Relaxed structures from a DFT study of a free-standing 0.76 nm diameter [100] nanowire of TaC (Fm-3m); 18 atoms per repeat

They can include metastable forms, forms that only their symmetry keeps from distorting, and reference structures, such as a clean host or a free molecule. Many lattices were held, and may come from another functional.

A wire (9 C and 9 Ta atoms), relaxed in PBEsol:
18
Lattice="4.4671 0 0 0 17.3 0 0 -8.65 14.9822" pbc="T F F"
C 2.234 4.325 4.349
Ta 0 4.325 4.603
C 0 2.693 5.859
C 0 5.957 5.859
Ta 2.234 2.85 6.016
Ta 2.234 5.8 6.016
C 2.234 1.183 7.491
Ta 0 1.437 7.491
Ta 0 4.325 7.491
C 2.234 4.325 7.491
Ta 0 7.213 7.491
C 2.234 7.467 7.491
Ta 2.234 2.85 8.966
Ta 2.234 5.8 8.966
C 0 2.693 9.123
C 0 5.957 9.123
Ta 0 4.325 10.379
C 2.234 4.325 10.634

A wire (9 C and 9 Ta atoms), relaxed in r2SCAN:
18
Lattice="4.4671 0 0 0 17.3 0 0 -8.65 14.9822" pbc="T F F"
C 2.233 4.325 4.329
Ta 0 4.325 4.593
C 0 2.684 5.85
C 0 5.966 5.85
Ta 2.233 2.839 6.005
Ta 2.233 5.811 6.005
C 2.234 1.164 7.491
Ta 0 1.427 7.491
Ta 0 4.325 7.491
C 2.234 4.325 7.491
Ta 0 7.223 7.491
C 2.233 7.486 7.491
Ta 2.234 2.839 8.977
Ta 2.234 5.811 8.977
C 0 2.684 9.133
C 0 5.966 9.133
Ta 0 4.325 10.389
C 2.234 4.325 10.653
